| Compound | Space group | Case | Method | Remark | Result |
|---|---|---|---|---|---|
| reduced-density amorphous InGaZnO4 (ρ = 5.53 g cm⁻³) | - | In atom (neighbours O at 2.09, 2.09, 2.12, 2.13 and 2.30 Å; nearest metal Zn at 3.06 Å; 4.6 Å from the defect) at an O vacancy (charge +1; the missing O was bonded to 2 In, 1 Ga and 1 Zn; nearest metals Zn at 1.7 Å, Ga at 1.9 Å, In at 2.3 Å, In at 2.7 Å and Zn at 3.8 Å) | HSE06 on r2SCAN geometries | a learned potential made the glass; this form is never the stable one in HSE06 | net s spin on the atom (in its PAW sphere) 0.002 electrons; net p spin on the atom (in its PAW sphere) 0.000 electrons; net d spin on the atom (in its PAW sphere) 0.000 electrons |
| α-quartz SiO2 | P3_221 | P atom occupying an O lattice site, total magnetic moment 2 μB for q = +1 and 1 μB for q = 0 | r2SCAN | the spin is unsure; this method missed its lab check | transition level above valence band (+1/0) 1.44 eV; transition level below conduction band (+1/0) 5.17 eV |
| hydrogenated amorphous silicon carbide (SiC:H) with 42% H (modelled as Si40C44H60) | - | reaction Si-CH3 + NH3 → Si-NH2 + CH4 of one molecule with one Si-CH3 bond, at one 1.89 Å bond picked as typical, with the attacked Si bonded to 4 C, and the leaving C to 3 H and 1 Si at angles of 104°, 109° and 122° to the bond | PBE0-D3(BJ) on r2SCAN+rVV10 geometries | not checked against measurements; the glass is a bond-switching model | energy of the molecule beside the bond before it reacts (relative to the free gas and the empty glass) -0.37 eV |
| Al | Fm-3m | interstitial F at the 1/2⟨110⟩ edge dislocation, b = 1/2⟨110⟩, line direction ⟨112⟩, slip plane (111), defect spacing of 9.8 Å along the line | r2SCAN on PBEsol geometries | this method missed its lab check | binding energy to the dislocation (positive if they attract) 0.77 eV |